Computed values

[PBEsol+DMFT] BaNi4O8 (space group R-3m), magnesium-for-nickel substitution (site 2 of 2), 1 in 8 (remark: doubtful: the cells may differ in a second way, such as a distortion that only some of them made, so their differences needn't come from the stated change): largest lasting moment of a d shell in the paramagnet = 0.949 μB, largest instantaneous moment of a d shell = 1.381 μB
[SG4] LaNb2Al4 (space group I4/mmm), (100) facet, 7.0 Å film: work function = 4.2 eV
[r²SCAN] MgSc4C2S (space group P-6m2): formation energy = -1.0 eV per atom
[r²SCAN] Cr2TeO6 (space group P4_2/mnm), (001) facet, 13.7 Å film: electron affinity = 6.1 eV
[GGA-PBEsol] Heusler TiNi2Sn, (110) facet, 6.4 Å film: surface energy = 1.7 J/m²
[HSE] La3BiO7 (space group Cmcm), calcium-for-lanthanum substitution (7-fold site), 1 in 12: substitution energy = 3.9 eV
[GGA-PBEsol] IrRhCoAl3 (space group P4mm), silver-for-iridium substitution, 1 in 4: density of states within about 0.4 eV of the Fermi level = 0.366 states/eV per atom, spin polarisation near the Fermi level = 10.22 %, net spin moment of the cell = 1.996 μB, largest spin moment on one atom = 0.544 μB
[r2SCAN+rVV10] CaNi2O5 (space group Pmmn): net magnetic moment = 0.3 μB per atom